r2SCAN predicts that LuScO$_{3}$ (P6$_{3}$cm) has a net magnetic moment of 0.00 μB per atom.